Computed values

ωB97M-V/C-PCM//B3LYP-D4 gives the aqueous oxidation of the Si-Si bond of Si(SiH3)(CH3)(OH)-SiH3 (a cluster model of silicon with carbon) by HO2⁻ (3 further explicit waters, etchant at 1 mol/L, multistep oxidation) (remark: this method missed its lab check) a Gibbs energy of the reactant complex relative to the separated reactants (25 °C) of -13.7 kJ/mol, a Gibbs energy of the first transition state relative to the separated reactants (Si-O forms, 25 °C) of 24.0 kJ/mol, a Gibbs energy of the intermediate relative to the separated reactants (adduct, 25 °C) of 8.4 kJ/mol, a Gibbs energy of the second transition state relative to the separated reactants (Si-O forms, Si-Si breaks, O-O breaks and H transfer, 25 °C) of 15.5 kJ/mol and a Gibbs energy of the product complex relative to the separated reactants (25 °C) of -548.1 kJ/mol. LC-ωPBE-D3(BJ)/SMD//B3LYP-D4 gives hydrolysis of the Zr–O bond in the ZrO2 cluster model Zr(OH)3-OZr(OH)3 by H2O in aqueous solution (microsolvated by 3 additional waters, hydrolysis in pure water) (remark: this method missed its lab check; includes the metal's uptake of water; the metal may hold too few waters; forms with a further bridge, which can be much lower, were left out) a Gibbs energy of the reactant complex relative to the separated reactants (25 °C) of -64.7 kJ/mol, a Gibbs energy of the transition state relative to the separated reactants (Zr-O breaks, 25 °C) of -10.5 kJ/mol and a Gibbs energy of the product complex relative to the separated reactants (25 °C) of -14.5 kJ/mol. ωB97M-V/C-PCM//B3LYP-D4 gives Ge cluster model GeHF2-GeH3 undergoing Ge-Ge oxidation by peroxyacetic acid in water (stepwise oxidation mechanism, 3 additional explicit waters, etchant concentration 1 mol/L) (remark: this method missed its lab check) a Gibbs energy of the reactant complex relative to the separated reactants (25 °C) of 21.5 kJ/mol, a Gibbs energy of the intermediate relative to the separated reactants (adduct, 25 °C) of 45.8 kJ/mol, a Gibbs energy of the second transition state relative to the separated reactants (2 Ge-O bonds form, Ge-Ge breaks and O-O breaks, 25 °C) of 126.8 kJ/mol and a Gibbs energy of the product complex relative to the separated reactants (25 °C) of -364.9 kJ/mol. ωB97M-V/C-PCM//B3LYP-D4 gives aqueous-phase Si–N bond cleavage by H2O, aided by F⁻, in the SiN_x model cluster SiF3-N(SiH3)2 (associative pathway, 3 additional explicit waters, etchant concentration 1 mol/L) (remark: this method missed its lab check) a Gibbs energy of the reactant complex relative to the separated reactants (25 °C) of 38.0 kJ/mol, a Gibbs energy of the first intermediate relative to the separated reactants (adduct, 25 °C) of -35.0 kJ/mol, a Gibbs energy of the second transition state relative to the separated reactants (Si-O forms, 25 °C) of -16.7 kJ/mol, a Gibbs energy of the second intermediate relative to the separated reactants (adduct, 25 °C) of -23.7 kJ/mol, a Gibbs energy of the third intermediate relative to the separated reactants (adduct, 25 °C) of 22.9 kJ/mol and a Gibbs energy of the fourth transition state relative to the separated reactants (Si-F breaks and H transfer, 25 °C) of 27.5 kJ/mol. PBE0-D3(BJ)/SMD//B3LYP-D4 gives breaking of the Si–O bond in the SiO2 model compound Si(OSiH3)3-OH by HF combined with ethanoic acid under aqueous conditions (with 3 extra water molecules treated explicitly, 1 mol L⁻¹ preassembled etchant, via an associative pathway) (remark: this method missed its lab check) a Gibbs energy of the reactant complex relative to the separated reactants (25 °C) of 22.5 kJ/mol, a Gibbs energy of the first transition state relative to the separated reactants (Si-F forms and H transfer, 25 °C) of 57.1 kJ/mol, a Gibbs energy of the first intermediate relative to the separated reactants (adduct, 25 °C) of 43.6 kJ/mol, a Gibbs energy of the second intermediate relative to the separated reactants (adduct, 25 °C) of 32.8 kJ/mol, a Gibbs energy of the third transition state relative to the separated reactants (Si-O breaks, 25 °C) of 40.3 kJ/mol and a Gibbs energy of the product complex relative to the separated reactants (25 °C) of 11.4 kJ/mol. ωB97M-V/C-PCM//B3LYP-D4 gives the aqueous cleavage of the Si-Si bond of SiH(SiH3)2-SiH3 (a cluster model of silicon) by NH3 (3 further explicit waters, etchant at 1 mol/L, direct path with no adduct) (remark: this method missed its lab check) a Gibbs energy of the reactant complex relative to the separated reactants (25 °C) of 37.5 kJ/mol, a Gibbs energy of the transition state relative to the separated reactants (Si-N forms, Si-Si breaks and H transfer, 25 °C) of 152.7 kJ/mol and a Gibbs energy of the product complex relative to the separated reactants (25 °C) of 18.0 kJ/mol. PBE0-D3(BJ)/SMD//B3LYP-D4 gives the aqueous cleavage of the Si-Si bond of SiH2(SiH3)-SiH3 (a cluster model of silicon) by HCl (3 further explicit waters, etchant at 1 mol/L, its parts already together, direct path with no adduct) (remark: this method missed its lab check) a Gibbs energy of the reactant complex relative to the separated reactants (25 °C) of 28.2 kJ/mol, a Gibbs energy of the transition state relative to the separated reactants (Si-Cl forms, Si-Si breaks and H transfer, 25 °C) of 130.8 kJ/mol and a Gibbs energy of the product complex relative to the separated reactants (25 °C) of -8.1 kJ/mol. ωB97M-V/C-PCM//B3LYP-D4 predicts that the rupture of the Ge–H bond of the Ge model cluster GeH(GeH3)F–H by HF(aq) (associative pathway, 3 additional explicit waters, etchant concentration 1 mol/L) (remark: this method missed its lab check) has a Gibbs energy of the reactant complex relative to the separated reactants (25 °C) of 34.6 kJ/mol, a Gibbs energy of the intermediate relative to the separated reactants (adduct, 25 °C) of 56.4 kJ/mol, a Gibbs energy of the second transition state relative to the separated reactants (Ge-H breaks and H transfer, 25 °C) of 134.7 kJ/mol and a Gibbs energy of the product complex relative to the separated reactants (25 °C) of -6.8 kJ/mol. r2SCAN-D4/SMD//B3LYP-D4 predicts that the aqueous cleavage of the Al-O bond of Al(OH)F(H2O)-OAl(OH)2(H2O) (a cluster model of Al2O3) by water (3 further explicit waters, in pure water, hydrolysis) (remark: this method missed its lab check; includes the metal's uptake of water; the metal may hold too few waters; forms with a further bridge, which can be much lower, were left out) has a Gibbs energy of the reactant complex relative to the separated reactants (25 °C) of -25.1 kJ/mol, a Gibbs energy of the transition state relative to the separated reactants (Al-O breaks and H transfer, 25 °C) of 10.4 kJ/mol and a Gibbs energy of the product complex relative to the separated reactants (25 °C) of -12.3 kJ/mol. LC-ωPBE-D3(BJ)/SMD//B3LYP-D4 predicts that hydrolytic scission of the Si–C bond of SiF3–CH3, a molecular model of low-k organosilicate glass, promoted by ethylenediamine (EDA) in water (associative pathway, 3 additional explicit waters, etchant concentration 1 mol/L) (remark: this method missed its lab check) has a Gibbs energy of the reactant complex relative to the separated reactants (25 °C) of 31.7 kJ/mol, a Gibbs energy of the first intermediate relative to the separated reactants (adduct, 25 °C) of -28.1 kJ/mol, a Gibbs energy of the second transition state relative to the separated reactants (Si-O forms and H transfer, 25 °C) of 18.0 kJ/mol, a Gibbs energy of the second intermediate relative to the separated reactants (adduct, 25 °C) of 14.5 kJ/mol, a Gibbs energy of the third transition state relative to the separated reactants (Si-C breaks and H transfer, 25 °C) of 113.7 kJ/mol and a Gibbs energy of the product complex relative to the separated reactants (25 °C) of -120.4 kJ/mol. LC-ωPBE-D3(BJ)/SMD//B3LYP-D4 predicts that the breaking of the Hf-O bond by aqueous F⁻ in hafnium silicate modeled as the cluster HfF3-OSi(OH)3 (explicit solvation by 3 further H2O, 1 mol dm⁻³ etchant, mechanism in which the metal first coordinates the new ligand) (remark: this method missed its lab check; includes the metal's uptake of water; the metal may hold too few waters; forms with a further bridge, which can be much lower, were left out) has a Gibbs energy of the reactant complex relative to the separated reactants (25 °C) of -89.1 kJ/mol, a Gibbs energy of the first transition state relative to the separated reactants (Hf-F forms, 25 °C) of -50.3 kJ/mol, a Gibbs energy of the first intermediate relative to the separated reactants (with the bond whole and a new group other than water on the metal, 25 °C) of -111.5 kJ/mol, a Gibbs energy of the second transition state relative to the separated reactants (2 H transfers, 25 °C) of -79.3 kJ/mol, a Gibbs energy of the second intermediate relative to the separated reactants (with the bond whole and a new group other than water on the metal, 25 °C) of -84.7 kJ/mol and a Gibbs energy of the product complex relative to the separated reactants (25 °C) of -91.5 kJ/mol.